[r²SCAN] CuZn2InS4 [Pmn21]: magnetic moment = 0.00 μB/atom
[HSE06] BaY2ZnO5 [Pnma]: magnetic moment = 0.00 μB/atom
[r²SCAN] tetragonal CuBS2 [I-42d]: magnetic moment = 0.00 μB/atom
[vdW-DF-cx] orthorhombic BiInSeS2 [Pnma]: magnetic moment = 0.00 μB/atom
[r²SCAN] orthorhombic La2ZrS5 [Pnma]: magnetic moment = 0.00 μB/atom
[r2SCAN+rVV10] TlCuTiS3 [Cmc21]: magnetic moment = 0.00 μB/atom
[r2SCAN+rVV10] orthorhombic SrZnSe2 [Pmn2_1]: magnetic moment = 0.00 μB/atom
[r²SCAN] orthorhombic LiMgGe [Pmmn]: magnetic moment = 0.00 μB/atom
[r²SCAN] Pd3Se2 [R32]: magnetic moment = 0.00 μB/atom
[r2SCAN+rVV10] Bi2Si3O9 [P63/m]: magnetic moment = 0.00 μB/atom
[r²SCAN] L21 LaCu2In: magnetic moment = 0.00 μB/atom
[r²SCAN] tetragonal LuMn4Al8 [I4/mmm]: magnetic moment = 0.00 μB/atom
[PBE0] BaCu2O2 [I41/amd]: magnetic moment = 0.00 μB/atom
[r²SCAN] monoclinic Sc3AsS2 [C2/m]: magnetic moment = 0.00 μB/atom
[r²SCAN] orthorhombic Sr3CrO6 [Cmc2_1]: magnetic moment = 0.00 μB/atom
[r2SCAN+U+rVV10] monoclinic BiO2 [C2/c]: magnetic moment = 0.00 μB/atom